| Compound | Space group | System | Theory | Mass-weighted displacement ΔQ between charge states 0 and -1 [amu^½ Å] | Largest single-atom relaxation between charge states 0 and -1 [Å] |
|---|---|---|---|---|---|
| alpha-quartz silica | #154 | pair made of a tin-on-silicon substitution and a phosphorus-on-silicon substitution, spin magnetic moments of 1 and 0 μB in charge states 0 and -1, respectively, metastable in charge state 0 | DFT-r2SCAN | 7.21 | 0.93 |